DFT results

[r2SCAN ΔSCF on r2SCAN+rVV10 geometries] α-cristobalite SiO2(101) surface with 4.9 single silanol groups per nm², C atom (in a molecule with no bond to the surface; bonded to 2 H and 2 C) of intact adsorbed EtCOOH, 0.61 nm⁻² coverage (remark: its lab check passed, but had no case like this): carbon 1s ionisation energy referred to the adsorbate-free surface's vacuum level after calibration against a single measured line = 291.12 eV
[HSE06 on r2SCAN geometries] InGaZnO4 (amorphous, low density, 5.24 g/cm³), O atom (bonded to 2 In and 2 Ga; 3.32 Å from the defect) at interstitial H (charge -1; as H on metal; nearest metals Ga at 1.6 Å, In at 2.0 Å, Ga at 2.9 Å, Ga at 3.1 Å and Ga at 3.1 Å) (remark: such values missed their lab check; a learned potential made the glass; usually not the lowest form at this charge): ¹⁷O quadrupolar coupling constant C_Q = -3.00 MHz
[rev-vdW-DF2//r2SCAN+rVV10] clean Ru(0001) surface, reaction C6H6N* + H2O → aniline + OH* at a full inhibitor layer of aniline (bound by aniline → C6H6N* + ½ H2; 1.9 per nm²), 1.57 nm² supercell (remark: r2SCAN+rVV10 missed its lab check on layers' densities and losses): activation barrier from the adsorbed state = 0.05 eV, E_TS relative to the separated reactants = -0.77 eV, ΔE_rxn (separated reactants → adsorbed products) = -0.86 eV, overall energy change of reaction from isolated reactants to isolated products = 1.84 eV, ΔE_r for non-interacting reactants going to non-interacting products, with the surface annealed = 1.71 eV, ΔE_des (gaseous product) = 2.70 eV
[HSE06-D3(BJ)//r2SCAN+rVV10] otherwise H-covered Si(110), reaction SiH2CH3* → SiH* + CH4(g) (elimination from an adsorbed fragment; the group's CH3 leaves with one of its own H atoms) at two bonded surface atoms (Si-SiH2CH3 and Si-H), 1.25 nm² cell (remark: not checked against measurements): E_rxn to fully separated products = 1.91 eV, pre-desorption reaction energy (to adsorbed products) = 1.74 eV, desorption energy of the volatile product = 0.17 eV
[r2SCAN+rVV10] freestanding HfO2 membrane with (101) faces and 8 cation layers, derived from the polar oIII polymorph (Pca2_1), polar axis [001], no adsorbates (remark: not checked against measurements; it may have no barrier to the lower form; only metastable): mean M–(μ_2-O) bond distance on the face with positive bound charge = 2.00 Å, mean Bader charge of 2-coordinate oxygen at the positively polarised face = -1.26 e, mean M–(μ_3-O) bond distance on the face with positive bound charge = 2.13 Å, mean Bader charge of 3-coordinate oxygen at the positively polarised face = -1.32 e
[HSE06-D3(BJ)//r2SCAN+rVV10] a-Si3N4 with 4.3 NH2/nm² and 4.3 NH/nm², reaction Ru(dmbd)(CO)3 → RuC9H10O3(NH2)* (in which the surface's Si-N bond parts, with what it took from the surface in brackets; Ru(dmbd)(CO)3 = tricarbonyl(2,3-dimethylbutadiene)ruthenium), 1.16 nm² supercell (remark: r2SCAN+rVV10 missed its lab check on barriers; its edge-sharing tetrahedra may be unusually reactive; one patch of a glass that a learned potential made; the slab has a lower form): activation barrier from the adsorbed state = 1.79 eV, E_TS relative to the separated reactants = 0.91 eV